Computed values

When the silver bromide AgBr (space group No. 216) is calculated with PBE+D3(BJ), the Poisson's ratio (Hill) is 0.472, the longitudinal wave velocity of the polycrystalline aggregate is 2.577 km/s, the transverse acoustic velocity v_T in polycrystalline form is 0.593 km/s and the θ_D from elastic constants is 64.76 K. When AgBr (Fm-3m) is measured, the longitudinal speed of sound is 3.06 km/s (low temperature, LA phonon velocity near zone centre) and the Debye temperature is 140 K (calorimetric, fit at T near theta/2). When AgBr (rock salt, Fm-3m) is measured, the Poisson's ratio is 0.398 (298 K, Hill average of single-crystal constants, ultrasonic pulse).

When antifluorite Na2O is calculated with DFT (PBEsol), the Poisson's ratio (Hill) is 0.229, the longitudinal wave velocity of the polycrystalline aggregate is 6.123 km/s, the transverse acoustic velocity v_T in polycrystalline form is 3.630 km/s and the θ_D from elastic constants is 495.6 K.

We ran r2SCAN+rVV10 on Heusler AlRu2Ta (space group No. 225) (lattice parameters set to MoRu2Al values) and found that its Poisson's ratio (Hill) is 0.270, its longitudinal wave velocity of the polycrystalline aggregate is 6.596 km/s, its transverse acoustic velocity v_T in polycrystalline form is 3.700 km/s and its θ_D from elastic constants is 508.7 K.

We ran PBE+D3(BJ) on KAgSiF6 (space group F-43m) and found that its Poisson's ratio (Hill) is 0.368, its longitudinal wave velocity of the polycrystalline aggregate is 4.469 km/s, its transverse acoustic velocity v_T in polycrystalline form is 2.041 km/s and its θ_D from elastic constants is 271.8 K.